DFT results

rhombohedral Ti4C3N (R-3m), neutral C vacancy (site 1 of 2), 32-atom host supercell by PBEsol -> mean outward shift of the defect site's first shell of neighbours 0.074 Å, largest shift of a host atom 0.075 Å
hexagonal NbMoS4 (P-6m2), neutral Mo-on-Nb antisite defect, 24-atom host supercell by PBE+D3(BJ) -> mean outward shift of the defect site's first shell of neighbours -0.033 Å, largest shift of a host atom 0.034 Å
tetragonal ordered Cu2Sb0.5As0.5 (P4mm), neutral Cu vacancy (next to 1 As, 4 Cu and 4 Sb), 24-atom host supercell by PBE -> mean outward shift of the defect site's first shell of neighbours -0.018 Å, largest shift of a host atom 0.056 Å
molybdenite (MoS2) (P6_3/mmc), neutral S vacancy, 24-atom host supercell by PBE+D3(BJ) -> mean outward shift of the defect site's first shell of neighbours -0.026 Å, largest shift of a host atom 0.039 Å
MnTi2SnO6 (R3), neutral Ti vacancy (3-fold site), 40-atom cell by PBEsol (remark: doubtful: the result may have an error that comes from the set-up or the analysis) -> mean outward shift of the defect site's first shell of neighbours 0.353 Å
monoclinic HfTi2Nb2N5 (C2/m), neutral Hf-on-Nb antisite defect, 30-atom host supercell by PBEsol -> mean outward shift of the defect site's first shell of neighbours -0.022 Å, largest shift of a host atom 0.097 Å
monoclinic ordered Hf0.25Ti0.75O2 (Cm), neutral O vacancy (site 1 of 8), 36-atom host supercell by PBEsol -> mean outward shift of the defect site's first shell of neighbours 0.232 Å, largest shift of a host atom 0.426 Å
α-NaAlO2 (R-3m), neutral Na-on-Al antisite defect, +1.2% biaxial strain in the (0001) plane of the ordered structure, 28-atom supercell by PBE -> mean outward shift of the defect site's first shell of neighbours 0.217 Å, largest shift of a host atom 0.227 Å
rhombohedral Sc2GaAlO6 (R3), neutral Al vacancy, 40-atom host supercell by PBEsol -> mean outward shift of the defect site's first shell of neighbours 0.229 Å, largest shift of a host atom 0.288 Å
rhombohedral ordered Mg0.5Zn0.5Se (R-3m), neutral Zn vacancy, 28-atom host supercell by r2SCAN -> mean outward shift of the defect site's first shell of neighbours 0.110 Å, largest shift of a host atom 0.112 Å
Ge5C (P-62m), neutral C vacancy, 36-atom cell by PBE -> mean outward shift of the defect site's first shell of neighbours 0.341 Å, largest shift of a host atom 0.341 Å
sulvanite-type Cu3TaSe4, neutral Se vacancy, 32-atom host supercell by r2SCAN -> mean outward shift of the defect site's first shell of neighbours -0.263 Å, largest shift of a host atom 0.401 Å
triclinic Sb4As3Br3 (P-1), neutral As vacancy (6-fold site), 40-atom host supercell by PBE+D3(BJ) -> mean outward shift of the defect site's first shell of neighbours -0.243 Å, largest shift of a host atom 0.441 Å
hexagonal ordered W0.5Mo0.5N (P6_3/mmc), neutral Mo vacancy, 32-atom host supercell by PBEsol -> mean outward shift of the defect site's first shell of neighbours 0.001 Å, largest shift of a host atom 0.090 Å
rhombohedral ZrNbCN (R3m), neutral Zr vacancy, 28-atom host supercell by r2SCAN -> mean outward shift of the defect site's first shell of neighbours 0.064 Å, largest shift of a host atom 0.173 Å
tetragonal Ti2CN (P4/mmm), neutral C vacancy, 32-atom host supercell by PBE -> mean outward shift of the defect site's first shell of neighbours 0.091 Å, largest shift of a host atom 0.098 Å
trigonal InGaAlP3 (P3m1), neutral P vacancy (next to 3 Al and 1 Ga), 24-atom host supercell by PBEsol -> mean outward shift of the defect site's first shell of neighbours -0.138 Å, largest shift of a host atom 0.510 Å
t-PtBi2, neutral Bi vacancy (site 3 of 3), 27-atom host supercell by r2SCAN -> mean outward shift of the defect site's first shell of neighbours 0.100 Å, largest shift of a host atom 0.173 Å
rock-salt LaSe, neutral Se vacancy, 32-atom host supercell by r2SCAN -> mean outward shift of the defect site's first shell of neighbours 0.015 Å, largest shift of a host atom 0.015 Å
θ-Al2O3 (C2/m), neutral O vacancy (site 3 of 3), 30-atom cell by PBEsol -> mean outward shift of the defect site's first shell of neighbours -0.030 Å, largest shift of a host atom 0.201 Å
trigonal TiMoS2Se2 (P3m1), neutral Se-on-S antisite defect (next to 3 Mo), 24-atom host supercell by rVV10 -> mean outward shift of the defect site's first shell of neighbours 0.031 Å, largest shift of a host atom 0.041 Å
rhombohedral ordered Ga0.5Al0.5Sb (R3m), neutral Sb vacancy (next to 3 Al and 1 Ga), 28-atom host supercell by LDA -> mean outward shift of the defect site's first shell of neighbours -0.463 Å, largest shift of a host atom 0.503 Å
HfMoN2 (P-6m2), neutral N vacancy (next to 3 Hf and 2 Mo), 32-atom cell by PBEsol -> mean outward shift of the defect site's first shell of neighbours -0.056 Å, largest shift of a host atom 0.115 Å
monoclinic NaV3O8 (P2_1/m), neutral O vacancy (site 6 of 8), 48-atom host supercell by PBEsol -> mean outward shift of the defect site's first shell of neighbours 0.528 Å, largest shift of a host atom 0.531 Å